tetragonal FeCuYRaO₅ (P4mm, No. 99)
functional: r²SCAN+U
calculated energy band gap: 1.11 eV